Q: What does r2SCAN with semicore states give for an O atom (bonded to 2 In and 1 Zn at 1.87 to 2.13 Å) in amorphous InGaZnO4 with a low mass density of 5.53 g cm⁻³ (defect-free, quenched sample 2) (remark: such values missed their lab check; a learned potential made the glass)?
A: The ¹⁷O quadrupole coupling constant (C_Q) is 5.44 MHz.

Task: estimate the HSE06 result for a nitrogen-on-oxygen substitution complexed with hydrogen at an interstitial site in HfSiO4 (hafnium silicate) in I41/amd (charge +1, spin 1/2, about C1 symmetry, nucleus: O with 1 Si at 1.61 Å and 2 Hf at 2.18 to 2.26 Å, 2.54 Å from the atom with the most spin) (remark: this charge is never the stable one).
Answer: p-projected spin magnetization within the atom's PAW sphere 0.036 electrons

Q: What does DD-PBE0 on HSE06 geometries give for an arsenic-on-nitrogen substitution in β-silicon nitride (charge -3, spin 1/2, on the N site with 3 Si at a mean 1.74 Å, about C1 symmetry) (remark: this charge is never the stable one)?
A: The net spin magnetization summed over all As sites is 0.24 electrons, the net spin magnetization summed over all N sites is 0.26 electrons and the net spin magnetization summed over all Si sites is 0.49 electrons.

Q: What does scalar-relativistic r2SCAN give for an isolated system of one neutral magnesium atom and one neutral chlorine atom (lowest electronic state found, classical scattering by the repulsive part of the potential, Cl striking Mg at rest, by laboratory energy) (remark: not checked against measurements)?
A: The cross-section for nuclear stopping at an energy of 246 eV is 340 eV Å², the cross-section for nuclear stopping at an energy of 738 eV is 529 eV Å², the cross-section for nuclear stopping at an energy of 2459 eV is 814 eV Å² and the cross-section for nuclear stopping at an energy of 7376 eV is 979 eV Å².

Q: What does harmonic transition-state theory on optB88-vdW//rev-vdW-DF2 give for the loss of one Cl atom from adsorbed SiCl2F2 to the Ni/Si-terminated NiSi(111) surface, leaving SiClF2* and Cl* (remark: the same calculation in rev-vdW-DF2 missed its lab check on barriers)?
A: The base-10 logarithm of the forward reaction rate constant in s⁻¹ at 200 °C is 5.7, the base-10 logarithm of the forward reaction rate constant in s⁻¹ at 300 °C is 6.8, the base-10 logarithm of the forward reaction rate constant in s⁻¹ at 400 °C is 7.6, the 300 °C reverse rate constant per site at unit coverages, log10(k/s⁻¹) is -4.9 and the log10 of the reaction probability per incident gas molecule at 300 °C is -5.8.

Q: What does PBEsol give for Mn_5 cluster on the clean m-HfO2(-111) surface (lowest form found, unreacted with the surface) (remark: the same calculation in r2SCAN+rVV10 missed its lab check)?
A: The average binding energy per atom of the supported cluster, free-atom reference (positive = bound) is 2.65 eV and the ΔE of fission into supported clusters of size 3 and 2 is 2.71 eV.

Q: What does ωB97M-V//ωB97X-D3(BJ) give for gaseous PCl(OiPr) (name: chloro(isopropoxo)phosphorus) (remark: not checked against measurements)?
A: The adiabatic EA is 1.11 eV.

Q: What does PBEsol (partly with r2SCAN force constants) + T-matrix and Boltzmann transport give for phosphorus at an interstitial site in zincblende gallium arsenide (charge +1, no free-carrier scattering, 1e20 defects/cm³, 300 K, relaxation-time approximation) (remark: the same calculation in r2SCAN missed its lab check on dopants that give free carriers; the defect's scattering is probably a little low; from a small supercell, whose images affect the defect strongly)?
A: The phonon frequency at 50% thermal conductivity accumulation is 1.9 THz and the cutoff phonon mean free path for 50% accumulation of κ_lat is 56 nm.

Task: estimate the r2SCAN+rVV10 result for the ligand transfer F* + SiCl4 → Cl* + SiFCl3, which hands Cl to a top Al atom (originally bonded to 5 F) on five-coordinate site of α-AlF3(01-12) (1.92 nm² cell) (remark: not checked against measurements).
Answer: adsorption energy of the unreacted molecule (negative = exothermic) -0.69 eV and energy of the adsorbed products relative to the separated reactants, before desorption -0.62 eV

Q: What does PBE0-D3(BJ)//ωB97X-D3(BJ) give for gaseous Se(NH2)2 (name: diamidoselenium) (remark: not checked against measurements; the ion is at best metastable; a dipole-bound anion wouldn't show in this basis)?
A: The adiabatic EA is -0.18 eV.

Q: What does ωB97X-D3(BJ) give for gaseous TiCpCl⁻ (quartet, anion of: chloro(cyclopentadienyl)titanium) (remark: a ground state's spin is unsure)?
A: The Ti(center)–C(ligand) distance is 2.352 Å, the titanium–chlorine distance is 2.378 Å and the Cl–Ti–Ct angle (Ct = cyclopentadienyl centroid) is 179 °.

Task: estimate the PBEsol at r2SCAN's lattice result for interstitial H in cubic Sc2O3 in Ia-3 (charge +1, C1 symmetry).
Answer: H–O bond length at the defect 1.026 Å and H···A distance (A = nearest acceptor faced by the defect H, here O) 1.627 Å

Q: What does transition-state theory on optB88-vdW//r2SCAN+rVV10 give for HfCl4 adsorbed on a full inhibitor layer of bis(dimethylamino)dimethylsilane (bound by SiMe2(NMe2)2 → SiC6H17N2* + ½ H2; 1.2 per nm²) on bare Pt(111) (1.67 nm² cell) (remark: not checked against measurements; with estimated vibrations)?
A: The Arrhenius activation energy Ea,des for desorption of the intact molecule, T = 250 °C is 2.43 eV, the log10 of the molecular desorption rate constant in s⁻¹ at 150 °C is -11.8, the log10 of the molecular desorption rate constant in s⁻¹ at 250 °C is -6.2 and the log10 of the molecular desorption rate constant in s⁻¹ at 350 °C is -2.5.

Q: What does r2SCAN+rVV10 give for perovskite SrTiO3 with 4 Sr replaced by Ca in a supercell of 8 formula units (one quasi-random cell, (001) film at 0% biaxial strain, space group Pm, pseudocubic axes a ≤ b) (remark: this method missed its lab check; the perovskite cell's tilts and polarity may come from its cation order; for one orientation of the dopants; the cell is polar, so this may be a frozen ferroelectric's response; r2SCAN+rVV10 missed a lab check of how strain shifts anatase's soft mode; omits the quantum motion that keeps real SrTiO3 non-polar)?
A: The soft-mode wavenumber along a is 48 1/cm, the ω_soft (E ∥ b) is 30 1/cm, the soft-mode frequency (E ∥ c) is 97 1/cm, the a-axis soft-mode contribution normalized to the a-axis ionic dielectric constant is 0.10, the proportion of the ionic dielectric response along b arising from the soft phonon is 0.89 and the soft-mode fraction of the ionic dielectric tensor component ε_ion,cc is 0.54.

Q: What does r2SCAN+rVV10 give for vacancy-compensated Ca-doped ZrO2 (monoclinic, P21/c) with 3.12% Ca on cation sites and 1.56% vacancies on O sites (clamped to the polar phase's (111) plane at +2% biaxial strain, in its own lowest orientation, one quasi-random Zr31CaO63 cell)?
A: The average Bader charge of Ca is 1.57 e, the average Bader charge of Zr is 2.68 e and the average Bader charge of O is -1.34 e.

Task: estimate the PBE0-D3(BJ)//ωB97X-D3(BJ) result for the gas-phase dissociative electron attachment e⁻ + MgEt(NH2) → Mg(NH2)⁻ + C2H5 (remark: not checked against measurements).
Answer: thermodynamic energy threshold E_thr at 0 K 1.25 eV

Q: What does PBEsol on HSE06 geometries give for a germanium vacancy defect complexed with a silicon vacancy defect in zincblende Si0.5Ge0.5 (an ordered alloy, charge -1, spin 1/2, about C1 symmetry, nucleus: Si with 3 Ge at 2.40 to 2.51 Å, 5.75 Å from the atom with the most spin) (remark: the ground state is unsure; sensitive to the k-mesh; rough, as it's sensitive to the k-mesh; the isotropic part lacks core polarization)?
A: The Fermi-contact hyperfine coupling a for silicon-29 is -9.05 MHz and the axial spin-dipolar term b of the ²⁹Si A-tensor (A∥ = a_iso + 2b) is 0.57 MHz.

Task: estimate the r2SCAN result for an In atom (bonded to 5 O; 3.52 Å from the defect) at interstitial H (charge +1; as a hydroxyl; nearest metals In at 2.6 Å, In at 2.6 Å, In at 2.7 Å, Ga at 2.8 Å and Ga at 2.9 Å) in amorphous 3:1:2 indium-gallium-zinc oxide (remark: such values missed their lab check, which had only other elements; a learned potential made the glass).
Answer: ¹¹⁵In quadrupolar coupling constant C_Q 340 MHz and EFG tensor asymmetry 0.49

Task: estimate the ωB97M-V with measured sublimation enthalpies result for the reaction Mo(CH2CHCH2)4(g) + 24 N2O(g) → Mo(s) + 12 CO2(g) + 10 H2(g) + 24 N2(g) (remark: this method missed its lab check).
Answer: ΔHr at 298 K -73.64 eV

Q: What does r2SCAN give for a Ga atom (bonded to 4 O; 3.51 Å from the defect) at interstitial H (charge -1; as H on metal; nearest metals Zn at 1.7 Å, Ga at 1.7 Å, Zn at 2.8 Å, Zn at 2.9 Å and Ga at 3.1 Å) in amorphous 5:1:3 indium-gallium-zinc oxide (remark: not checked against measurements; a learned potential made the glass; usually not the lowest form at this charge; includes a lasting rearrangement of the glass; without the cell's charged background, about 0.2 eV higher per unit of positive charge; with the core hole its sign may differ)?
A: The initial-state Ga 1s core-level shift (CLS) from the mean Ga binding energy in the defect-free film is -0.10 eV and the initial-state ΔBE(Ga 1s) vs. the same atom without the defect is -0.06 eV.

Task: estimate the r2SCAN on r2SCAN+rVV10 geometries result for a surface Al atom (bonded to 3 O, and to N of the adsorbate; 0.3 Å above the adsorbate-free surface's top heavy atom; one of 3 alike) beside intact adsorbed W(NtBu)2(NMe2)2 on clean α-Al2O3(0001) surface (coverage 0.73 per nm²).
Answer: initial-state Bader charge of Al (no core hole) 2.46 e, Bader atomic charge q(Al) in the core-hole final state, hole charge counted 2.92 e and max–min spread in initial-state Al 2p3/2 chemical shifts among like atoms 0.49 eV

Task: estimate the ωB97M-V//ωB97X-D3(BJ) result for the gas-phase protolysis RhCp(CO)2 + CH3OH → Rh(CH3O)(CO)2 + CpH (remark: this method missed its lab check on activation energies; the saddle lies below the separated products).
Answer: enthalpy of the singlet transition state relative to the separated reactants at 298 K 104.7 kJ mol⁻¹

Task: estimate the harmonic transition-state theory on r2SCAN+rVV10//rev-vdW-DF2 result for the reaction CO* → C* + O* on Rh(211) precovered with 7.5 O per nm² (1.07 nm² cell) (remark: the same calculation in rev-vdW-DF2 missed its lab check on clean surfaces' barriers; the layer rearranges into a higher form than its reference, and a lower one may exist; the barrier may be too low, as DFT didn't follow the whole path; the slab's lower magnetic state isn't used).
Answer: base-10 logarithm of the forward reaction rate constant in s⁻¹ at 200 °C -17.6, base-10 logarithm of the forward reaction rate constant in s⁻¹ at 300 °C -12.5, base-10 logarithm of the forward reaction rate constant in s⁻¹ at 400 °C -8.9, 300 °C reverse rate constant per site at unit coverages, log10(k/s⁻¹) 0.3 and log10 γ (reaction probability per gas-phase collision with the surface, no blocking by the layer, 300 °C) -12.5

Q: What does r2SCAN+rVV10//rev-vdW-DF2 give for CH2ICHO(ads) → CH2ICH(ads) + O(ads) on the Ru(0001) surface (remark: not checked against measurements)?
A: The reaction energy with each species adsorbed separately is -1.09 eV.